We ran r2SCAN+rVV10 on a W vacancy near the interface of amorphous HfO2 on monolayer WSe2 (3.2 Å inside the 1L-WSe2 from interface 1, site with 6 bonds to Se) (remark: one site in one model; the carrier is trapped on other atoms nearby; the same calculation in HSE06 missed its lab check) and found that its Et − EV (-1/-2, ML WSe2) is 0.65 eV. We ran HSE06+D3(BJ) on a Se vacancy with added O near the interface of amorphous Al2O3 on monolayer WSe2 (1.6 Å into the monolayer WSe2 from interface 1) (remark: one site in one model; one charge is only metastable; includes a wider rearrangement of the stack; an unsure charge correction; this method missed its lab check) and found that its Et − EV (-2/-3, ML WSe2) is 1.85 eV.